Relaxed structures from a DFT study of these cases:
- N on Si's site with added H near the interface of Si3N4 on Si(001)
- N on Si's site near the interface of Si3N4 on Si(001)

They can include metastable forms and reference structures, such as a clean host or a free molecule. Learned potentials proposed many of the starting structures, and made any amorphous part.

A periodic cell (H18N73Si162, charge +1), relaxed in r2SCAN:
253
Lattice="11.5491 0 0 0 11.5491 0 0.5542 0.4135 28.1478" pbc="T T T"
H 7.21 2.56 0.04
Si 6.566 8.948 0.045
N 6.872 3.529 0.095
N 11.412 5.023 0.114
N 6.562 10.638 0.137
H 0.105 5.994 0.274
N 4.05 3.939 0.49
N 4.162 0.224 0.582
Si 9.716 0.459 0.8
Si 9.923 4.559 0.987
Si 9.72 8.472 0.973
Si 2.488 3.46 1.159
Si 2.552 11.518 1.24
Si 5.641 3.804 1.268
Si 2.822 7.724 1.339
Si 5.648 11.411 1.423
Si 5.217 7.84 1.563
Si 9.958 2.365 2.228
Si 2.129 5.669 2.361
Si 9.767 6.396 2.385
Si 9.632 10.208 2.49
Si 5.981 1.895 2.635
Si 5.879 5.836 2.574
Si 2.161 9.637 2.581
Si 2.264 1.799 2.716
Si 5.716 9.681 2.953
Si 0.182 6.06 3.704
Si 8.047 2.142 3.769
Si 0.196 2.15 3.791
Si 7.895 6.075 3.821
Si 0.097 9.887 3.773
Si 3.939 5.801 3.942
Si 7.832 9.849 3.969
Si 4.111 1.905 4.109
Si 3.829 9.74 4.231
Si 0.177 4.113 5.106
Si 7.926 4.079 5.13
Si 0.168 7.93 5.145
Si 0.161 0.228 5.197
Si 7.912 0.231 5.29
Si 4.039 3.927 5.317
Si 7.884 7.929 5.308
Si 3.914 7.75 5.392
Si 3.961 11.627 5.566
Si 9.828 4.061 6.513
Si 2.051 4.035 6.56
Si 6.015 4.033 6.569
Si 5.93 7.849 6.619
Si 9.878 7.899 6.631
Si 6.001 0.179 6.707
Si 9.87 0.155 6.674
Si 1.946 7.896 6.697
Si 1.937 0.176 6.765
Si 9.809 2.161 7.917
Si 9.806 5.945 7.932
Si 5.97 2.149 7.986
Si 2.03 2.166 7.986
Si 2.05 5.931 7.954
Si 5.962 5.934 7.964
Si 5.969 9.756 7.983
Si 10.048 9.776 8.138
Si 1.795 9.785 8.17
Si 11.679 2.087 9.33
Si 3.999 2.156 9.293
Si 7.906 2.151 9.314
Si 4.001 5.962 9.283
Si 7.884 5.953 9.311
Si 11.706 5.997 9.306
Si 3.945 9.778 9.324
N 11.713 9.776 9.334
Si 7.943 9.741 9.364
Si 11.701 11.465 10.444
Si 11.719 8.068 10.542
Si 4.016 0.187 10.591
Si 7.877 0.186 10.6
Si 3.991 4.073 10.672
Si 7.875 4.068 10.707
Si 11.708 4.072 10.731
Si 7.86 7.822 10.738
Si 4.014 7.852 10.694
Si 5.942 0.22 11.921
Si 9.822 11.602 11.89
Si 2.059 11.686 11.873
Si 5.909 4.086 12.031
Si 2.079 7.903 12.037
Si 9.826 7.854 12.022
Si 2.096 4.08 12.074
Si 9.799 4.069 12.07
Si 5.911 7.834 12.099
Si 9.85 2.026 13.197
Si 2.103 2.073 13.284
Si 5.884 2.125 13.298
Si 2.07 9.863 13.328
Si 5.972 9.871 13.276
Si 9.787 9.759 13.354
Si 5.878 5.915 13.542
Si 9.838 5.946 13.527
Si 2.096 5.96 13.536
Si 7.88 1.996 14.478
Si 11.726 2.012 14.577
Si 4.043 10.024 14.567
Si 4.001 2.168 14.741
Si 7.856 9.734 14.675
Si 11.702 9.778 14.708
Si 7.829 5.862 14.872
Si 11.758 5.933 14.966
Si 4.003 5.945 15.066
Si 7.856 11.722 15.907
Si 7.898 3.737 16.025
Si 4.111 8.22 15.962
Si 11.639 11.723 16.015
Si 4.007 0.282 16.114
Si 11.723 3.791 16.071
Si 7.774 7.859 16.137
Si 11.835 7.979 16.24
Si 3.98 3.799 16.523
H 9.608 9.787 17.12
Si 9.683 0.679 17.28
Si 9.807 3.154 17.267
Si 9.738 8.3 17.307
Si 2.356 8.679 17.394
Si 6.031 11.706 17.368
Si 1.99 11.786 17.394
Si 5.904 8.526 17.45
Si 6.187 3.218 17.611
Si 1.81 3.31 17.719
N 6.077 10.134 18.153
N 2.108 10.246 18.252
N 6.287 1.554 18.433
N 1.629 1.642 18.468
N 2.77 7.433 18.542
N 5.653 7.38 18.73
H 6.392 6.688 18.817
N 9.816 3.997 18.855
N 6.66 4.33 18.917
N 1.344 4.524 18.927
H 11.586 7.181 18.899
H 6.797 10.097 18.886
N 4.024 5.096 19.422
Si 4.18 6.831 19.403
N 11.134 9.888 19.435
Si 9.93 11.153 19.402
Si 1.357 7.331 19.541
Si 9.824 8.713 19.616
Si 8.236 4.066 19.657
Si 11.34 4.247 19.751
Si 1.247 10.148 19.792
Si 0.79 1.368 20.045
N 8.751 10.077 20.123
N 10.676 0.874 20.214
Si 6.425 1.685 20.203
Si 5.379 4.298 20.17
Si 2.48 4.888 20.258
H 10.055 1.654 20.4
N 1.639 8.731 20.549
N 7.835 2.618 20.598
N 5.114 2.702 20.684
N 0.518 2.927 20.652
N 1.753 6.327 20.814
N 1.599 11.536 20.802
H 4.01 10.249 20.872
N 9.302 7.759 20.985
H 6.132 8.659 21.045
N 8.403 5.045 21.073
N 4.164 7.169 21.179
N 10.959 5.064 21.262
N 6.003 0.561 21.496
Si 2.587 7.722 21.53
N 5.792 5.099 21.648
H 6.531 5.789 21.591
Si 8.355 9.215 21.603
Si 9.603 6.147 21.68
N 6.629 9.217 21.738
N 3.103 4.372 21.809
N 3.997 10.396 21.884
Si 11.259 3.485 22.041
Si 8.309 3.585 21.983
Si 4.896 1.796 22.148
Si 4.299 5.699 22.209
Si 2.663 11.474 22.229
Si 5.71 10.573 22.29
N 3.181 1.576 22.357
N 9.793 2.771 22.373
H 11.601 8.764 22.495
Si 2.515 3.107 22.835
H 11.034 11.562 22.805
N 11.315 7.965 23.051
N 2.42 8.076 23.117
N 0.83 3.043 23.217
N 8.974 9.536 23.234
N 9.295 6.41 23.418
N 8 3.806 23.698
N 5.45 2.031 23.812
Si 9.825 8.078 23.832
N 2.106 10.84 23.806
N 10.9 11.521 23.816
N 8.231 0.94 23.859
Si 9.114 2.411 23.897
N 4.232 5.939 23.917
Si 1.113 7.426 23.936
N 6.059 10.821 24.002
N 1.368 5.784 24.098
H 4.446 7.922 24.242
Si 9.236 11.077 24.182
Si 2.677 9.247 24.317
Si 6.596 0.88 24.443
N 3.091 3.525 24.376
H 0.605 5.272 24.529
Si 8.394 5.32 24.48
N 4.309 8.82 24.697
Si 11.992 2.747 24.842
Si 2.836 5.198 24.75
Si 0.808 11.54 24.776
N 7.05 6.299 24.893
Si 5.503 5.635 25.025
N 10.284 2.513 25.069
Si 4.476 2.792 25.069
N 1.413 8.432 25.329
Si 5.563 9.77 25.288
N 1.299 1.487 25.539
N 10.104 8.392 25.559
N 5.25 4.131 25.8
N 11.949 4.083 25.913
N 8.818 10.835 25.862
N 9.101 4.87 26.023
N 6.583 1.003 26.191
N 11.899 10.713 26.151
N 3.933 1.729 26.319
Si 10.306 3.717 26.256
N 6.99 8.836 26.294
Si 11.672 9.034 26.264
Si 8.828 9.221 26.359
N 2.824 5.327 26.495
Si 6.775 7.071 26.452
N 4.759 10.575 26.53
N 5.199 6.513 26.579
Si 2.314 1.717 26.943
Si 5.044 0.632 27.004
H 4.036 10.037 26.989
Si 8.007 11.936 27.035
Si 4.455 5.053 27.082
Si 1.422 4.573 27.169
H 10.263 3.252 27.641
Si 8.581 5.077 27.696
N 7.786 6.577 27.708
Si 12.005 11.074 27.827
N 9.035 1.329 27.91
N 2.067 3.18 27.953
N 11.609 9.247 28.035
N 2.043 11.883 28.001
H 8.388 7.306 28.083
H 2.993 8.318 28.056
N 8.848 8.998 28.071

A periodic cell (H18N73Si162, charge +1), relaxed in r2SCAN:
253
Lattice="11.5491 0 0 0 11.5491 0 0.5542 0.4135 28.1478" pbc="T T T"
H 7.173 2.556 0.074
N 6.839 3.526 0.135
N 11.389 5.025 0.106
Si 6.542 8.959 0.053
N 6.54 10.649 0.157
H 0.074 5.999 0.26
N 4.007 3.937 0.485
N 4.127 0.225 0.583
Si 9.694 0.466 0.801
Si 9.906 4.559 0.988
Si 9.699 8.48 0.977
Si 2.448 3.467 1.162
Si 2.519 11.526 1.249
Si 5.582 3.809 1.28
Si 2.772 7.749 1.351
Si 5.606 11.42 1.433
Si 5.165 7.875 1.575
Si 9.923 2.366 2.238
Si 2.094 5.683 2.356
Si 9.745 6.408 2.377
Si 5.822 5.856 2.546
Si 9.598 10.222 2.497
Si 2.121 9.658 2.613
Si 2.218 1.806 2.726
Si 5.883 1.898 2.67
Si 5.629 9.71 2.987
Si 7.97 2.182 3.734
Si 0.157 6.089 3.706
Si 0.16 2.157 3.817
Si 7.842 6.064 3.761
Si 11.605 9.916 3.804
Si 3.903 5.817 3.932
Si 7.771 9.869 3.949
Si 4.009 1.85 4.195
Si 3.751 9.768 4.31
Si 0.16 4.143 5.098
Si 7.9 4.104 5.113
Si 7.734 0.279 5.228
Si 7.776 7.909 5.232
Si 0.143 7.959 5.166
Si 11.633 0.243 5.259
Si 4.042 3.935 5.281
Si 3.837 7.744 5.422
Si 3.722 11.598 5.764
Si 2.074 4.124 6.494
Si 9.808 4.104 6.496
Si 9.777 7.839 6.535
Si 9.695 0.274 6.581
Si 6.002 4.038 6.555
Si 5.875 7.83 6.611
Si 5.872 0.176 6.726
Si 1.893 7.946 6.779
Si 1.635 0.286 7.093
Si 9.407 9.809 7.703
Si 9.781 2.229 7.921
Si 5.951 2.162 7.981
Si 2.033 2.367 7.99
Si 2.081 5.934 7.954
Si 5.972 5.923 7.965
Si 9.825 5.96 7.958
Si 5.855 9.728 7.979
N 1.011 10.949 8.572
Si 1.674 9.325 8.751
Si 4 2.166 9.3
Si 7.888 2.177 9.309
Si 11.687 2.361 9.321
Si 4.034 5.943 9.303
Si 7.898 5.948 9.308
Si 0.212 5.954 9.325
Si 3.965 9.663 9.427
Si 7.793 9.738 9.369
Si 0.465 0.223 10.135
Si 0.475 7.934 10.532
Si 4.084 0.163 10.572
Si 7.946 0.2 10.568
Si 4.028 4.061 10.699
Si 7.898 4.076 10.723
Si 7.967 7.807 10.733
Si 11.73 4.156 10.793
Si 4.157 7.77 10.791
Si 10.018 11.596 11.666
Si 2.138 0.178 11.848
Si 6.017 0.216 11.903
Si 10 7.856 11.948
Si 2.146 4.079 12.109
Si 5.947 4.083 12.057
Si 9.817 4.079 12.097
Si 2.227 7.784 12.139
Si 6.055 7.793 12.153
Si 9.931 1.976 13.111
Si 9.907 9.793 13.232
Si 2.179 2.064 13.298
Si 5.945 2.109 13.301
Si 2.129 9.851 13.274
Si 6.043 9.868 13.265
Si 9.902 5.972 13.518
Si 2.199 5.91 13.627
Si 5.96 5.89 13.592
Si 7.966 1.969 14.439
Si 4.095 10.023 14.542
Si 11.774 2.002 14.551
Si 7.965 9.746 14.607
Si 11.768 9.781 14.666
Si 4.067 2.168 14.755
Si 7.916 5.853 14.891
Si 11.81 5.921 14.98
Si 4.088 5.918 15.128
Si 7.921 11.709 15.883
Si 7.963 3.709 16.009
Si 4.156 8.226 15.956
Si 11.691 11.716 15.992
Si 4.057 0.27 16.11
Si 11.756 3.772 16.065
Si 7.836 7.877 16.105
Si 0.327 7.987 16.22
Si 4.04 3.785 16.549
H 9.653 9.793 17.13
Si 9.736 0.662 17.269
Si 9.851 3.13 17.27
Si 9.784 8.305 17.3
Si 5.954 8.528 17.436
Si 2.393 8.681 17.383
Si 6.086 11.694 17.354
Si 2.029 11.782 17.389
Si 6.234 3.201 17.602
Si 1.844 3.297 17.717
N 6.135 10.129 18.146
N 2.135 10.244 18.249
N 6.337 1.538 18.427
N 1.656 1.633 18.468
N 2.805 7.433 18.532
N 5.691 7.377 18.716
H 6.426 6.679 18.802
N 9.844 3.984 18.855
N 6.694 4.321 18.907
N 1.371 4.512 18.924
H 11.623 7.179 18.878
H 6.856 10.092 18.878
N 4.054 5.098 19.416
Si 4.215 6.834 19.393
N 11.156 9.879 19.442
Si 9.955 11.145 19.396
Si 1.39 7.33 19.526
Si 9.845 8.705 19.616
Si 8.264 4.057 19.654
Si 11.365 4.243 19.751
Si 1.271 10.143 19.786
Si 0.808 1.362 20.041
N 8.771 10.071 20.117
N 10.693 0.867 20.214
Si 6.447 1.675 20.198
Si 5.406 4.292 20.156
Si 2.506 4.886 20.247
H 10.07 1.65 20.383
N 1.669 8.726 20.539
N 7.851 2.614 20.6
N 5.13 2.695 20.669
N 0.53 2.92 20.652
N 1.775 6.324 20.802
N 1.614 11.53 20.799
H 4.013 10.236 20.88
N 9.314 7.755 20.987
H 6.142 8.662 21.039
N 8.42 5.042 21.07
N 4.185 7.166 21.177
N 10.975 5.061 21.263
N 6.013 0.559 21.497
Si 2.605 7.716 21.526
N 5.81 5.088 21.643
H 6.547 5.781 21.588
Si 8.366 9.214 21.597
Si 9.617 6.143 21.682
N 6.639 9.22 21.732
N 3.118 4.365 21.801
N 4.005 10.393 21.89
Si 11.263 3.478 22.037
Si 8.314 3.586 21.983
Si 4.903 1.797 22.138
Si 4.315 5.69 22.201
Si 2.669 11.473 22.227
Si 5.717 10.571 22.289
N 3.188 1.575 22.35
N 9.796 2.772 22.38
H 11.59 8.765 22.497
Si 2.517 3.103 22.826
H 11.021 11.566 22.808
N 11.307 7.965 23.051
N 2.418 8.076 23.112
N 0.831 3.036 23.215
N 8.97 9.535 23.237
N 9.294 6.404 23.424
N 7.997 3.805 23.698
N 5.445 2.031 23.811
Si 9.817 8.076 23.836
N 2.103 10.842 23.807
N 10.892 11.52 23.818
N 8.224 0.94 23.866
Si 9.108 2.41 23.9
N 4.234 5.934 23.91
Si 1.109 7.425 23.928
N 6.056 10.818 24.006
N 1.366 5.783 24.082
H 4.441 7.924 24.239
Si 9.228 11.076 24.188
Si 2.669 9.247 24.314
Si 6.588 0.878 24.446
N 3.087 3.524 24.369
H 0.601 5.269 24.51
Si 8.386 5.316 24.486
Si 2.831 5.197 24.738
N 4.299 8.818 24.701
Si 11.981 2.749 24.838
Si 0.802 11.542 24.774
N 7.044 6.299 24.901
Si 5.496 5.633 25.027
N 10.275 2.51 25.076
Si 4.468 2.79 25.066
N 1.401 8.432 25.325
Si 5.551 9.771 25.29
N 1.286 1.49 25.54
N 10.09 8.393 25.565
N 5.24 4.13 25.803
N 11.932 4.093 25.901
N 8.804 10.836 25.872
N 9.074 4.854 26.041
N 11.891 10.713 26.149
N 6.564 1.001 26.196
N 3.915 1.733 26.32
Si 10.295 3.714 26.262
N 6.972 8.838 26.306
Si 11.659 9.035 26.262
Si 8.812 9.223 26.367
N 2.807 5.326 26.484
Si 6.76 7.07 26.459
N 4.743 10.576 26.532
N 5.184 6.51 26.581
Si 2.296 1.721 26.944
Si 5.021 0.633 27.005
H 4.016 10.037 26.985
Si 7.986 11.94 27.044
Si 4.432 5.053 27.077
Si 1.403 4.578 27.158
H 10.283 3.258 27.652
Si 8.55 5.068 27.712
N 7.765 6.575 27.721
Si 11.984 11.079 27.825
N 9.014 1.34 27.912
N 2.037 3.185 27.953
N 11.586 9.256 28.037
N 2.018 11.889 28.006
H 8.369 7.301 28.096
H 2.937 8.36 28.073
N 8.824 9.003 28.08

A periodic cell (H18N73Si162, charge -1), relaxed in r2SCAN:
253
Lattice="11.5491 0 0 0 11.5491 0 0.5542 0.4135 28.1478" pbc="T T T"
H 7.191 2.594 0.009
N 6.86 3.565 0.056
N 11.402 5.05 0.084
Si 6.563 8.975 0.058
N 6.558 10.664 0.129
H 0.132 6.001 0.293
N 4.045 3.972 0.472
N 4.163 0.249 0.576
Si 9.712 0.484 0.805
Si 9.921 4.586 0.978
Si 9.715 8.49 0.982
Si 2.487 3.494 1.152
Si 5.64 3.845 1.244
Si 2.553 11.552 1.247
Si 2.818 7.765 1.345
Si 5.651 11.452 1.424
Si 5.212 7.873 1.569
Si 9.958 2.408 2.222
Si 2.13 5.704 2.36
Si 9.763 6.417 2.381
Si 9.628 10.237 2.487
Si 5.984 1.963 2.607
Si 5.881 5.863 2.563
Si 2.164 9.68 2.591
Si 2.27 1.846 2.713
Si 5.719 9.722 2.95
Si 0.182 6.091 3.699
Si 0.2 2.218 3.779
Si 8.031 2.221 3.752
Si 7.886 6.112 3.818
Si 0.097 9.941 3.775
Si 3.946 5.837 3.939
Si 7.829 9.904 3.974
Si 4.135 1.987 4.087
Si 3.838 9.793 4.237
Si 0.18 4.164 5.132
Si 0.164 7.963 5.125
Si 0.159 0.307 5.176
Si 7.942 4.137 5.16
Si 7.889 0.322 5.253
Si 4.027 3.985 5.346
Si 7.882 7.965 5.295
Si 3.916 7.786 5.38
Si 3.995 0.171 5.524
Si 9.822 0.301 6.601
Si 2.039 4.095 6.616
Si 6.016 4.059 6.589
Si 9.844 4.128 6.567
Si 5.93 7.869 6.618
Si 9.868 7.966 6.606
Si 6.005 0.207 6.713
Si 1.988 0.325 6.685
Si 1.952 7.954 6.667
Si 5.971 2.165 8.01
Si 9.891 2.229 7.982
Si 2.018 6.023 7.996
Si 5.968 5.96 7.985
Si 9.848 6.043 7.976
Si 5.962 9.762 7.999
Si 1.746 9.939 7.984
Si 10.079 9.937 7.96
Si 1.945 2.227 8.055
N 11.679 10.179 8.771
Si 3.971 2.154 9.289
Si 7.933 2.155 9.31
Si 3.994 5.973 9.3
Si 7.902 5.968 9.326
Si 8.003 9.745 9.318
Si 3.874 9.775 9.287
Si 11.714 6.139 9.432
Si 11.674 2.053 9.529
Si 11.711 10.464 10.541
Si 3.992 0.16 10.577
Si 7.904 0.164 10.584
Si 3.985 4.063 10.681
Si 7.895 4.062 10.716
Si 11.715 4.133 10.682
Si 3.983 7.851 10.72
Si 7.912 7.829 10.759
Si 11.75 7.993 10.976
Si 1.988 11.527 11.788
Si 9.895 11.462 11.806
Si 5.945 0.186 11.894
Si 5.916 4.065 12.027
Si 2.079 4.027 12.075
Si 9.83 4.02 12.072
Si 5.924 7.826 12.085
Si 2.162 7.744 12.241
Si 9.78 7.706 12.21
Si 9.889 1.918 13.117
Si 2.07 1.958 13.204
Si 5.892 2.087 13.28
Si 5.978 9.851 13.283
Si 9.754 9.703 13.394
Si 2.114 9.796 13.374
Si 5.887 5.888 13.547
Si 2.162 5.823 13.644
Si 9.791 5.818 13.631
Si 7.911 1.929 14.431
Si 11.728 1.954 14.553
Si 4.069 9.99 14.605
Si 3.981 2.108 14.696
Si 7.84 9.692 14.71
Si 11.705 9.728 14.711
Si 7.8 5.781 14.933
Si 11.767 5.867 15.002
Si 4.045 5.866 15.125
Si 7.849 11.69 15.912
Si 7.886 3.648 16.024
Si 4.13 8.171 15.983
Si 11.645 11.678 16.011
Si 4.016 0.259 16.127
Si 11.725 3.724 16.072
Si 7.764 7.805 16.164
Si 11.841 7.934 16.251
Si 3.995 3.728 16.518
H 9.607 9.748 17.132
Si 9.687 0.639 17.273
Si 9.806 3.103 17.265
Si 9.74 8.26 17.309
Si 2.361 8.65 17.395
Si 6.032 11.675 17.38
Si 1.991 11.757 17.396
Si 5.912 8.493 17.474
Si 6.185 3.156 17.611
Si 1.814 3.27 17.716
N 6.081 10.105 18.172
N 2.114 10.219 18.264
N 6.293 1.51 18.46
N 1.629 1.609 18.483
N 2.777 7.414 18.56
H 6.394 6.653 18.833
N 5.669 7.363 18.775
N 9.815 3.964 18.854
N 6.661 4.295 18.909
N 1.348 4.497 18.926
H 11.587 7.159 18.911
H 6.818 10.075 18.887
N 4.027 5.081 19.426
Si 4.185 6.815 19.414
N 11.133 9.87 19.447
Si 9.93 11.137 19.395
Si 1.359 7.313 19.545
Si 8.236 4.042 19.649
Si 9.823 8.695 19.61
Si 11.339 4.224 19.741
Si 1.248 10.126 19.794
Si 0.786 1.345 20.046
N 8.748 10.061 20.118
N 10.671 0.849 20.229
Si 6.426 1.664 20.21
Si 5.383 4.278 20.159
Si 2.48 4.87 20.252
H 10.052 1.634 20.397
N 7.832 2.604 20.608
N 1.634 8.711 20.56
N 5.112 2.686 20.686
N 0.511 2.906 20.652
N 1.752 6.306 20.819
N 1.595 11.515 20.811
H 4.007 10.227 20.88
N 9.302 7.75 20.989
H 6.139 8.666 21.032
N 8.402 5.035 21.062
N 4.16 7.152 21.19
N 10.957 5.052 21.252
N 6.002 0.552 21.509
Si 2.581 7.7 21.538
N 5.795 5.082 21.64
H 6.528 5.777 21.579
Si 8.357 9.208 21.599
Si 9.601 6.137 21.671
N 6.63 9.21 21.742
N 3.103 4.355 21.806
N 3.997 10.385 21.89
Si 11.257 3.477 22.034
Si 8.304 3.581 21.981
Si 4.893 1.789 22.149
Si 4.301 5.681 22.201
Si 2.66 11.463 22.229
Si 5.709 10.565 22.295
N 3.178 1.565 22.362
N 9.79 2.772 22.376
H 11.602 8.763 22.491
Si 2.512 3.098 22.833
H 11.035 11.566 22.803
N 11.315 7.972 23.056
N 2.419 8.074 23.123
N 0.827 3.04 23.214
N 8.973 9.538 23.23
N 9.298 6.409 23.41
N 7.997 3.809 23.696
N 5.448 2.035 23.81
Si 9.823 8.081 23.831
N 2.105 10.837 23.81
N 10.9 11.524 23.813
N 8.229 0.944 23.853
Si 9.111 2.415 23.898
N 4.232 5.936 23.905
Si 1.11 7.43 23.942
N 6.058 10.822 24.005
N 1.365 5.786 24.087
H 4.449 7.93 24.239
Si 9.236 11.081 24.178
Si 2.674 9.246 24.322
Si 6.594 0.883 24.44
N 3.088 3.526 24.372
H 0.605 5.269 24.521
Si 8.394 5.324 24.473
Si 2.835 5.201 24.738
N 4.309 8.825 24.699
Si 11.988 2.75 24.84
Si 0.809 11.545 24.777
N 7.05 6.307 24.88
Si 5.503 5.643 25.015
N 10.281 2.517 25.069
Si 4.476 2.799 25.067
N 1.409 8.435 25.335
Si 5.563 9.775 25.294
N 1.301 1.494 25.534
N 10.099 8.402 25.557
N 5.246 4.143 25.791
N 11.947 4.091 25.903
N 8.816 10.845 25.856
N 9.108 4.883 26.01
N 6.583 1.016 26.183
N 11.901 10.722 26.152
N 3.932 1.737 26.312
Si 10.306 3.726 26.252
N 6.984 8.852 26.282
Si 11.668 9.045 26.271
Si 6.773 7.088 26.438
Si 8.821 9.234 26.359
N 2.82 5.346 26.478
N 4.752 10.589 26.526
N 5.197 6.528 26.558
Si 2.314 1.732 26.943
Si 8.009 0.404 27.032
Si 5.045 0.644 27.005
H 4.046 10.047 27.007
Si 4.448 5.074 27.07
Si 1.42 4.59 27.158
H 10.268 3.267 27.637
Si 8.587 5.102 27.683
N 7.796 6.601 27.682
Si 12.002 11.094 27.832
N 9.042 1.349 27.892
N 2.07 3.201 27.937
N 11.602 9.264 28.036
N 2.044 11.903 28
H 8.378 7.333 28.079
H 2.995 8.365 28.06
N 8.842 9.02 28.069
